Cl$_{3}$SrTl (Pnma) / r2SCAN+rVV10 / net moment 0.00 μB/atom